Calculated properties

CH2OH adsorbed on Ru(10-11) by rev-vdW-DF2 → shortest bond from adsorbate C to surface Ru 2.15 Å, shortest bond from adsorbate H to surface Ru 2.00 Å, shortest bond from adsorbate O to surface Ru 2.21 Å, longest C-H bond length within the adsorbate 1.15 Å, C-O bond length within the adsorbate 1.48 Å, O-H bond length within the adsorbate 0.98 Å